Calculated properties

According to r2SCAN+rVV10, CuC32N8Cl16 [C2/m] has a conduction-band density-of-states effective mass of 3.5 m_e, a 300 K effective density of conduction-band states NC of 1.7e+20 cm⁻³, a gap to the next-higher conduction band in the same spin channel of 0.17 eV, a separation between Ec↑ and Ec↓ of 0.02 eV, a hole mass of 4.1 m_e and a density of states effective mass of holes of 3.6 m_e.
At the r2SCAN meta-GGA level, K3RhO3 [P-1] shows a conduction-band density-of-states effective mass of 5.3 m_e, a 300 K effective density of conduction-band states NC of 3e+20 cm⁻³, a spacing of the two lowest CBs of 0.15 eV, a density of states effective mass of holes of 24 m_e, a VB effective density of states at 300 K of 3e+21 cm⁻³ and an energy separation ΔE to the next valence band of 0.01 eV.
At the r2SCAN meta-GGA level, Ba2SrO3 [Fddd] shows a conduction-band density-of-states effective mass of 1.2 m_e, a 300 K effective density of conduction-band states NC of 3.3e+19 cm⁻³, a spacing of the two lowest CBs of 0.00 eV, a hole mass of 1.1 m_e, a density of states effective mass of holes of 6.1 m_e and a VB effective density of states at 300 K of 3.8e+20 cm⁻³.
According to r2SCAN+rVV10, HgAlTeI [P3m1] has a conduction-band density-of-states effective mass of 1.1 m_e, a 300 K effective density of conduction-band states NC of 3e+19 cm⁻³, a spacing of the two lowest CBs of 0.18 eV, a hole mass of 1.9 m_e, a density of states effective mass of holes of 4.4 m_e and a VB effective density of states at 300 K of 2.3e+20 cm⁻³.